Simulation summary

Compound	System	Method	Remark	Result
Ni(CO)4–NiSi(010) adsorption system (nickel/silicon surface termination, Miller indices in the b < a < c setting)	-	detailed balance with unit sticking on optB88-vdW//rev-vdW-DF2	the same calculation in rev-vdW-DF2 missed its lab check on binding energies	base-10 logarithm of the desorption rate constant in s⁻¹ at 200 °C 3.0; base-10 logarithm of the desorption rate constant in s⁻¹ at 300 °C 5.7; base-10 logarithm of the desorption rate constant in s⁻¹ at 400 °C 7.5
V_O near the a-SiO2/a-InGaZnO4 interface, model 2	0.5 Å into the amorphous InGaZnO4 from interface 2, total charge +2, reaction: H in the O vacancy + H on a nearby anion → the vacancy + H2	r2SCAN meta-GGA	one path at one site in one model; an end point may not be fully relaxed; more than one step, with one saddle converged; not checked against measurements	ETS − EIS 2.18 eV; reverse activation energy 2.31 eV